low-density a-InGaZnO$_4$ model with ρ = 4.75 g·cm⁻³, Ga atom (bonded to 4 O at 1.81 to 1.93 Å), defect-free, quenched sample 4
functional: r2SCAN meta-GGA
remark: such values missed their lab check; a learned potential made the glass
quadrupole coupling C_Q of ⁷¹Ga: 26.8 MHz
field-gradient asymmetry η: 0.30